According to DFT (PBEsol), ZrPd₅Ga in P4/mmm, #123 has a lowest zone-centre optic mode frequency (negative when imaginary) of 108.0 cm^-1. At the r2SCAN+D3(BJ) level, C₁₀H₈Cl₂F₂N₂Pt in P1̄, #2 shows a lowest zone-centre optic mode frequency (negative when imaginary) of 58.08 cm^-1. According to DFT (PBEsol), V₂CO in P6₃/mmc, #194 has a lowest zone-centre optic mode frequency (negative when imaginary) of 80.17 cm^-1. At the PET-OMat-S (machine-learned potential) level, Li4SnSiS6 in Cm shows a lowest zone-centre optic mode frequency (negative when imaginary) of 70.17 cm^-1. At the MACE-MPA-0 (machine-learned potential) level, La2Pt3Pd4 in Fmmm shows a lowest zone-centre optic mode frequency (negative when imaginary) of 33.11 cm^-1. At the PET-OMAD-S (machine-learned potential) level, β-brass (CuZn) (-1.5% biaxial strain in the (111) plane) shows a lowest zone-centre optic mode frequency (negative when imaginary) of 200.0 cm^-1. According to DFT-LDA, InAlAs₂ in P3m1, #156 has a lowest zone-centre optic mode frequency (negative when imaginary) of 51.59 cm^-1. At the PBEsol+D3 level, CsClF in I4/mmm, #139 shows a lowest zone-centre optic mode frequency (negative when imaginary) of 36.76 cm^-1. According to DFT (PBEsol), HfTaF6 in Fm-3m (remark: doubtful: a missing or small moment may come from starting with too little spin, or none) has a lowest zone-centre optic mode frequency (negative when imaginary) of 87.76 cm^-1. At the PET-OMat-S (machine-learned potential) level, orthorhombic BiNiO₃ shows a lowest zone-centre optic mode frequency (negative when imaginary) of -183.8 cm^-1. According to DFT (PBEsol), LiBGeO4 in I-4 (+0.5% biaxial strain in the (110) plane) has a lowest zone-centre optic mode frequency (negative when imaginary) of 228.3 cm^-1, an average electronic part of the relative permittivity of 3.047 and a polarization-averaged long-wavelength refractive index of 1.746. Measurements on unstrained LiBGeO4 (I-4) find a refractive index of 1.6914 (at 589 nm, greatest principal value). At the DFT (PBEsol) level, YGa₃ in Pm3̄m, #221 shows a lowest zone-centre optic mode frequency (negative when imaginary) of 90.54 cm^-1. At the EAM (force field) level, Co₃FeNi₄ in Cm, #8 shows a lowest zone-centre optic mode frequency (negative when imaginary) of 92.37 cm^-1. At the HSE06 hybrid DFT level, CaRhO₆Br in P312, #149 shows a lowest zone-centre optic mode frequency (negative when imaginary) of 188.4 cm^-1. At the MACE-MPA-0 (machine-learned potential) level, Ca3Zn2CdS3Se3 in Cm shows a lowest zone-centre optic mode frequency (negative when imaginary) of 29.30 cm^-1. At the PET-OMat-S (machine-learned potential) level, La4Fe4AlGa in C2 shows a lowest zone-centre optic mode frequency (negative when imaginary) of 59.00 cm^-1.